First-principles data

At the B2GP-PLYP-D3(BJ)//ωB97X-D3(BJ) level, the HOCO⁺ + OH + 2e⁻ channel in electron ionization of gas-phase CO(OH)₂ (parent molecule: carbonic acid) (remark: this method's mean absolute error is over its lab check's limit) shows a thermochemical threshold energy at 0 K of 12.68 eV.
According to CCSD(T)//ωB97X-D3(BJ), the gas-phase dissociative electron attachment e⁻ + SnH2(OMe)2 → SnH(OMe)2⁻ + H (remark: not checked against measurements) has a thermochemical threshold energy at 0 K of 0.52 eV.
According to CCSD(T)//ωB97X-D3(BJ), the gas-phase dissociative ionization e⁻ + MgH(NEtMe) → MgH⁺ + NEtMe + 2 e⁻ (remark: not checked against measurements) has a thermochemical threshold energy at 0 K of 10.01 eV.
At the CCSD(T)//ωB97X-D3(BJ) level, dissociative electron ionisation of an isolated OF₂ molecule into OF⁺, atomic fluorine and 2 outgoing electrons (remark: not checked against measurements) shows a thermochemical threshold energy at 0 K of 14.31 eV.
According to r2SCAN-D4//ωB97X-D3(BJ), the gas-phase dissociative ionization e⁻ + MoF3Cl → MoF2Cl⁺ + F + 2 e⁻ (remark: not checked against measurements) has a thermochemical threshold energy at 0 K of 13.83 eV.
At the B2GP-PLYP-D3(BJ)//ωB97X-D3(BJ) level, the gas-phase ion-pair formation e⁻ + AlH2(OiPr) → AlH2⁻ + OiPr⁺ (rearranged) + e⁻ (remark: not checked against measurements) shows a thermochemical threshold energy at 0 K of 9.71 eV.
According to B2GP-PLYP-D3(BJ)//ωB97X-D3(BJ), the gas-phase dissociative electron attachment e⁻ + Zr(OtBu)2 → Zr(OtBu)⁻ + OtBu (remark: not checked against measurements; spin-contaminated) has a thermochemical threshold energy at 0 K of 4.93 eV.
At the B2GP-PLYP-D3(BJ)//ωB97X-D3(BJ) level, the gas-phase ion-pair formation e⁻ + ZnCl2(OMe2) → ZnCl(OMe2)⁺ + Cl⁻ + e⁻ (remark: not checked against measurements) shows a thermochemical threshold energy at 0 K of 7.33 eV.
According to B2GP-PLYP-D3(BJ)//ωB97X-D3(BJ), F⁻ production by DEA to gas-phase BFI with BI as the neutral fragment (remark: not checked against measurements) has a thermochemical threshold energy at 0 K of 2.38 eV.
According to CCSD(T)//ωB97X-D3(BJ), the gas-phase DEA reaction InOI + e⁻ → InI⁻ + O (remark: not checked against measurements) has a thermochemical threshold energy at 0 K of 1.73 eV.
At the r2SCAN-D4//ωB97X-D3(BJ) level, the gas-phase dissociative ionization e⁻ + Sn(dmamp)2 → Sn(dmamp) + dmamp⁺ (rearranged) + 2 e⁻ (dmamp: 1-dimethylamino-2-methyl-2-propoxo) (remark: not checked against measurements) shows a thermochemical threshold energy at 0 K of 8.68 eV.
At the r2SCAN-D4//ωB97X-D3(BJ) level, the gas-phase dissociative ionization e⁻ + GeMe3(NC4H8) → GeMe3 + NC4H8⁺ (rearranged) + 2 e⁻ (ligand: pyrrolidino) (remark: not checked against measurements) shows a thermochemical threshold energy at 0 K of 8.30 eV.
At the ωB97M-V//ωB97X-D3(BJ) level, the gas-phase dissociative electron attachment e⁻ + ZnEt2(NH3) → ZnEt(NH3)⁻ (as loosely held pieces) + C2H5 (remark: not checked against measurements) shows a thermochemical threshold energy at 0 K of 2.15 eV.
At the PBE0-D3(BJ)//ωB97X-D3(BJ) level, the gas-phase dissociative electron attachment e⁻ + NHtBu → (CH3)2CNH + CH3⁻ (parent molecule: tert-butylaminyl radical) (remark: not checked against measurements) shows a thermochemical threshold energy at 0 K of 0.75 eV.
At the B2GP-PLYP-D3(BJ)//ωB97X-D3(BJ) level, dissociative ionization of gaseous FeBr₂(CO)₂ by electron impact to give FeBr₂(CO) + CO⁺ + 2 e⁻ (remark: not checked against measurements) shows a thermochemical threshold energy at 0 K of 14.59 eV.
At the r2SCAN-D4//ωB97X-D3(BJ) level, the gas-phase dissociative ionization e⁻ + GaCl2(OH2) → GaCl2⁺ + H2O + 2 e⁻ (remark: not checked against measurements) shows a thermochemical threshold energy at 0 K of 8.90 eV.
According to PBE0-D3(BJ)//ωB97X-D3(BJ), F⁻ production by DEA to gas-phase TeO₂F with TeO₂ as the neutral fragment (remark: not checked against measurements) has a thermochemical threshold energy at 0 K of -0.66 eV.
At the B2GP-PLYP-D3(BJ)//ωB97X-D3(BJ) level, OH⁻ formation from gaseous GeCl(OH) by electron-induced ion-pair dissociation, leaving GeCl⁺ (remark: not checked against measurements) shows a thermochemical threshold energy at 0 K of 10.05 eV.
According to B2GP-PLYP-D3(BJ)//ωB97X-D3(BJ), the capture of a free electron by vapor-phase InCl₂(NC₄H₈) with dissociation to InCl₂⁻ + NC₄H₈ (ligand: pyrrolidino) (remark: not checked against measurements) has a thermochemical threshold energy at 0 K of -0.96 eV.
At the PBE0-D3(BJ)//ωB97X-D3(BJ) level, the gas-phase ion-pair formation e⁻ + Hf(OEt)3 → Hf(OEt)2⁺ + OEt⁻ + e⁻ (remark: not checked against measurements) shows a thermochemical threshold energy at 0 K of 9.27 eV.
At the r2SCAN-D4//ωB97X-D3(BJ) level, dissociative ionization of gaseous SiCl₂(NH₂) by electron impact to give SiCl₂ + NH₂⁺ + 2 e⁻ (remark: not checked against measurements) shows a thermochemical threshold energy at 0 K of 13.97 eV.
According to ωB97M-V//ωB97X-D3(BJ), the gas-phase dissociative ionization e⁻ + SnCl2(NCMe) → SnCl2⁺ + MeCN + 2 e⁻ (NCMe: acetonitrile) (remark: not checked against measurements) has a thermochemical threshold energy at 0 K of 10.57 eV.
At the B2GP-PLYP-D3(BJ)//ωB97X-D3(BJ) level, the gas-phase ion-pair formation e⁻ + Si(NH2)(NMe2)2 → Si(NMe2)2⁺ + NH2⁻ + e⁻ (remark: not checked against measurements) shows a thermochemical threshold energy at 0 K of 9.22 eV.
According to ωB97M-V//ωB97X-D3(BJ), the gas-phase dissociative ionization e⁻ + c-C4F6 → C4F5⁺ (SMILES F[C]1C(F)=C(F)C1(F)F) + F + 2 e⁻ (parent molecule: hexafluorocyclobutene) has a thermochemical threshold energy at 0 K of 13.01 eV.
According to ωB97M-V//ωB97X-D3(BJ), dissociative electron ionisation of an isolated GaF₂I molecule into GaF₂⁺, atomic iodine and 2 outgoing electrons (remark: not checked against measurements) has a thermochemical threshold energy at 0 K of 12.09 eV.
At the CCSD(T)//ωB97X-D3(BJ) level, the reaction CoOI₂(g) + e⁻ → CoI₂⁺(g) + O⁻(g) + e⁻ (remark: not checked against measurements; a ground state's spin is unsure) shows a thermochemical threshold energy at 0 K of 10.00 eV.
At the ωB97M-V//ωB97X-D3(BJ) level, the gas-phase dissociative electron attachment e⁻ + Co(MeCp)(CO) → Co(CO) + MeCp⁻ (remark: not checked against measurements; spin-contaminated) shows a thermochemical threshold energy at 0 K of 2.14 eV.
According to ωB97M-V//ωB97X-D3(BJ), the gas-phase dissociative electron attachment e⁻ + C6F12O → CF3CFC(O)CF2CF3⁻ + CF3 (parent molecule: perfluoro(2-methyl-3-pentanone)) (remark: not checked against measurements) has a thermochemical threshold energy at 0 K of 0.10 eV.
At the B2GP-PLYP-D3(BJ)//ωB97X-D3(BJ) level, the gas-phase dissociative electron attachment e⁻ + SiF3(NMe2) → SiF2(NMe2) + F⁻ (remark: not checked against measurements) shows a thermochemical threshold energy at 0 K of 3.55 eV.
According to ωB97M-V//ωB97X-D3(BJ), the gas-phase dissociative ionization e⁻ + SeMe(vinyl) → SeMe + C2H3⁺ + 2 e⁻ (remark: not checked against measurements) has a thermochemical threshold energy at 0 K of 11.53 eV.
At the PBE0-D3(BJ)//ωB97X-D3(BJ) level, the gas-phase dissociative ionization e⁻ + TiCp(OH)2 → TiCp(OH) + OH⁺ + 2 e⁻ (remark: not checked against measurements) shows a thermochemical threshold energy at 0 K of 17.69 eV.
According to ωB97M-V//ωB97X-D3(BJ), dissociative ionization of gaseous HfF(OH)₂ by electron impact to give HfF(OH) + OH⁺ + 2 e⁻ (remark: not checked against measurements) has a thermochemical threshold energy at 0 K of 18.33 eV.